First-principles data

Q: What does r²SCAN with HSE06 band edges give for a substitutional tungsten impurity at the niobium site (W_Nb) in tetragonal scheelite lutetium niobate (Δμ at the growth limit of lowest defect ΔH_f) (remark: further charges may be stable)?
A: The E_form (E_F at midgap) is -0.84 eV.

Q: What does r²SCAN with HSE06 band edges give for a hydrogen vacancy defect (Vac_H) in RbZn2HP2O8 (P-1) (Δμ at the growth limit of lowest defect ΔH_f)?
A: The E_form (E_F at midgap) is 0.57 eV.

Q: What does r²SCAN+rVV10 with HSE06 band edges give for interstitial In in Zn3In2Se6 (R3) (in the growth that favours it most) (remark: further charges may be stable)?
A: The E_form (E_F at midgap) is 0.72 eV.

Task: estimate the r²SCAN with HSE06 band edges result for palladium in an interstitial position (Pd_i) in anatase titanium dioxide (I41/amd) (Δμ at the growth limit of lowest defect ΔH_f).
Answer: E_form (E_F at midgap) 0.53 eV

Task: estimate the r²SCAN with HSE06 band edges result for Ge on Sb's site in AgSbF6 (Ia-3) (in the growth that favours it most) (remark: further charges may be stable).
Answer: E_form (E_F at midgap) -0.35 eV

Task: estimate the r²SCAN with HSE06 band edges result for a substitutional lithium impurity at the zinc site (Li_Zn) in ordered Ba1.5Sr0.5ZnWO6 (R3m) (Wyck. 3a, frac. coords. 0 0 0.63, most defect-favoring growth limit).
Answer: E_form (E_F at midgap) -0.33 eV

Task: estimate the r²SCAN with HSE06 band edges result for a substitutional gadolinium impurity at the strontium site (Gd_Sr) in apatite-type strontium fluorovanadate (Wyckoff site 6h, x = 0.01, y = 0.25, z = 0.25, growth conditions giving the lowest defect formation energy) (remark: further charges may be stable).
Answer: E_form (E_F at midgap) -0.74 eV

Q: What does r²SCAN with HSE06 band edges give for K on Ba's site in BaTi2O5 (Pnma) (in the growth that favours it most) (remark: further charges may be stable)?
A: The E_form (E_F at midgap) is 0.60 eV.

Task: estimate the r²SCAN with HSE06 band edges result for O vacancy in MgSeO4 (Pnma) (site 4c at 0.12 0.25 0.79, in equilibrium with the phases into which the crystal would decompose) (remark: further charges may be stable).
Answer: E_form (E_F at midgap) 0.78 eV

Q: What does r²SCAN with HSE06 band edges give for a substitutional manganese impurity at the gallium site (Mn_Ga) in Ga3AgAs2Se2 (P-4m2) (2f (0.5, 0.5, 0.26), growth limit minimizing the defect's ΔH_f)?
A: The E_form (E_F at midgap) is 0.63 eV.

Task: estimate the r²SCAN with HSE06 band edges result for a substitutional chlorine impurity at the oxygen site (Cl_O) in barium tungstate-II (lattice site 4e (0.14, 0.75, 0.71), growth environment where the defect forms most readily) (remark: further charges may be stable).
Answer: E_form (E_F at midgap) 0.35 eV

Q: What does r²SCAN with HSE06 band edges give for Mn on Sr's site in δ′-SrSiO3 (P21/c) (site 4e at 0.26 0.59 0.34, in the growth that favours it most) (remark: further charges may be stable)?
A: The E_form (E_F at midgap) is 1.09 eV.